DFT results

Formula, Symmetry, System, Theory, Remark, Result
ordered Cd₀.₅Zn₀.₅Te, No. 8, "Zn vacancy (VZn), site at 0.49 0 0.49, multiplicity 2, Wyckoff letter a", HSE06, -, (2+/0) thermodynamic transition level above the valence band edge 0.24 eV; (2+/0) thermodynamic transition level below the conduction band edge 1.59 eV
tetragonal yttrium oxide fluoride, -, "(1 0 0) facet, terminated by half a layer of YOF over YOF", r2SCAN, -, calculated energy gap at the surface 4.76 eV
Rb2NaAl6F21, C2, "Si on Al's site, site 4c at 0.19 0.22 0.31", DD-RSH-CAM, "By its imaginary polar vibration the perfect crystal would distort at 0 K, and these numbers are for the undistorted form", (+/−) thermodynamic transition level above the valence band edge 11.83 eV; (+/−) thermodynamic transition level below the conduction band edge 2.74 eV
BaNiO₂, No. 63, "(0 1 0) facet, terminated by Ba over 2 O", r2SCAN+U, -, outward relaxation of surface Ba atoms relative to the slab center -0.14 Å
clinoenstatite-type magnesium metagermanate, -, "(0 0 1) facet, terminated by O over 2 O, from the bulk band edges", HSE06, -, electron affinity 3.7 eV
o'-phosphorus(V) oxide, No. 62, "F substituting for O (FO), 4c site (0.14, 0.25, 0.66)", r2SCAN+rVV10 with HSE06 band edges, -, (+/−) thermodynamic transition level above the valence band edge 4.51 eV; (+/−) thermodynamic transition level below the conduction band edge 2.92 eV
ZrSe₃ (zirconium triselenide), No. 11, "(1 0 0) facet, terminated by Se over Se and Zr, from the bulk band edges", HSE06, -, ionisation energy 5.4 eV
SrZnBi₂, No. 139, "(0 0 1) facet, terminated by Sr over Bi and, on the other side, terminated by 2 Bi over Sr", r2SCAN+rVV10, -, mean surface energy γ 0.91 J m⁻²; directionally averaged mean tensile surface stress f -1.2 N/m
Na₂BeB₂O₅, No. 15, Na vacancy (VNa), HSE06, further charges may be stable, acceptor ionization energy (0/−) 0.90 eV; (0/−) thermodynamic transition level below the conduction band edge 5.86 eV
CuNbO3, P21/c, "C on O's site, site 4e at 0.05 0.06 0.81, in the growth that favours it most", r2SCAN with HSE06 band edges, -, midgap formation energy 5.59 eV
GdV₀.₆₂₅Ti₀.₃₇₅O₃, No. 62, configurationally random alloy, r2SCAN+U, -, average nearest-neighbor distance d(V–O) 2.06 Å; average nearest-neighbor distance d(Ti–O) 1.98 Å
zircon-type ScAsO4, I41/amd, interstitial H, r2SCAN with HSE06 band edges, further charges may be stable, (+/−) thermodynamic transition level above the valence band edge 4.34 eV; (+/−) thermodynamic transition level below the conduction band edge 1.66 eV
PtGeSe, No. 29, "Ge vacancy (VGe), Δμ at the growth limit of lowest defect ΔHf", r2SCAN with HSE06 band edges, -, midgap formation energy 1.34 eV
Sr₂CoTaO₆, No. 225, Ta antisite on the Sr site (TaSr), r2SCAN with HSE06 band edges, further charges may be stable, number of unpaired electrons (q = +3) 0.00; number of unpaired electrons (q = +2) 3; number of unpaired electrons (q = +1) 2
K6Co2O7, P21/c, "(001) surface, ending in O over K and CoO, from the bulk band edges", HSE06, -, electron affinity 1.8 eV
WSe₂ (tungsten(IV) selenide), No. 194, "interstitial Mg (Mgᵢ) diffusion, bulk 2H, q = +2", HSE06, -, migration barrier within the (0 0 1) plane 0.94 eV
skutterudite rhodium triarsenide, -, "(2 1 1) facet, terminated by half a layer of Rh over As", r2SCAN, -, tensile surface stress τ averaged over in-plane directions 0.3 N/m
orthorhombic strontium hafnium oxide, No. 62, "(1 0 0) facet, terminated by 2 O over SrO, from the bulk band edges", r2SCAN, -, electron affinity 1.8 eV
Ba3SnTeS4, Cmcm, Sb on Sn's site, r2SCAN+rVV10 with HSE06 band edges, further charges may be stable, (+/−) thermodynamic transition level above the valence band edge 1.55 eV; (+/−) thermodynamic transition level below the conduction band edge 1.21 eV
Ni₂ZrSb, No. 194, "(101̄0) facet, terminated by half a layer of Sb over Ni₂Zr", r2SCAN, -, tensile surface stress τ averaged over in-plane directions 3.1 N/m
L-Mg₂NF, -, N vacancy (VN), HSE06, further charges may be stable, (3+/2+) thermodynamic transition level above the valence band edge 0.64 eV; (3+/2+) thermodynamic transition level below the conduction band edge 2.96 eV; (2+/+) thermodynamic transition level above the valence band edge 1.11 eV; (2+/+) thermodynamic transition level below the conduction band edge 2.49 eV; (+/0) thermodynamic transition level above the valence band edge 3.56 eV; donor ionization energy (+/0) 0.04 eV
bixbyite In2O3, Ia-3, Hf on In's site next to Mg on In's site, HSE06, -, "E_bind for EF = Ev + Eg/2 (positive = bound) 0.48 eV; E_bind for n-type limit, EF = Ec (positive = bound) 0.48 eV; E_bind for neutral defects (positive = bound) 2.32 eV"
AuAlSe₂, No. 72, H in an interstitial position (Hᵢ), HSE06, further charges may be stable, (+/−) thermodynamic transition level above the valence band edge 0.86 eV; (+/−) thermodynamic transition level below the conduction band edge 1.18 eV
KDy(CO₃)₂, No. 15, "(1 1 0) facet, terminated by O over K, from the bulk band edges", HSE06, 4f levels left out, electron affinity 1.8 eV
Cd0.375Mg0.625GeAs2, I-42d, random alloy, r2SCAN+rVV10, -, ΔHf -0.3 eV per atom
Gd₂CuO₄ (gadolinium copper oxide), No. 64, "(1 1 1) facet, terminated by O over 2 Cu, from the bulk band edges", r2SCAN, -, electron affinity 5.1 eV
Ba₆Fe₈S₁₅, No. 87, "(1 1 0) facet, terminated by Ba₂S over S, from the bulk band edges", HSE06, -, ionisation energy 3.3 eV
double perovskite Ba₂YSbO₆, -, W substituting for Sb (WSb), r2SCAN with HSE06 band edges, further charges may be stable, acceptor ionization energy (0/−) 4.51 eV; (0/−) thermodynamic transition level below the conduction band edge 1.22 eV
Pb₅ZrTi₄O₁₅ (PZT 20/80), No. 35, "O vacancy (VO), Wyck. 2b, frac. coords. 0 0.5 0.89", r2SCAN with HSE06 band edges, further charges may be stable, emission FWHM at 300 K for hole capture in charge state +1 0.51 eV
La₅Gd₃O₁₂, No. 1, "(0 1 1̄) facet, terminated by LaO₂ over LaGdO₂ and O, from the bulk band edges", r2SCAN, -, electron affinity 0.5 eV
AlVO₄ (aluminum orthovanadate), No. 82, vanadium antisite on the Al site, HSE06, -, (2+/+) thermodynamic transition level above the valence band edge 1.30 eV; (2+/+) thermodynamic transition level below the conduction band edge 3.72 eV; (+/0) thermodynamic transition level above the valence band edge 2.67 eV; donor ionization energy (+/0) 2.34 eV
DyAl3Cl12, P3112, "Cl vacancy, site 6c at 0.01 0.18 0.51, in the growth that favours it most", r2SCAN+rVV10 with HSE06 band edges, -, "formation energy (charge +1, Fermi level at VBM) -1.90 eV; formation energy (charge 0, Fermi level at VBM) 1.70 eV; formation energy (charge -1, Fermi level at VBM) 5.54 eV"